First-principles data

| compound | symmetry | system | method | remark | result |
|---|---|---|---|---|---|
| Ti4TaRu3Al2 | P4mm | - | DFT-PBEsol | - | density of states within about 0.2 eV of the Fermi level 0.943 states/eV per atom; shear modulus (Hill average) 67.07 GPa; Young's modulus (Hill average) 177.6 GPa; elastic constant C11 315.8 GPa; elastic constant C12 102.2 GPa; elastic constant C13 143.4 GPa |
| SrPt2ZnGe | I-4m2 | (100) surface, 6.5 Å film | HISS | doubtful: it includes the strain energy of another functional's geometry | surface energy 0.99 J/m² |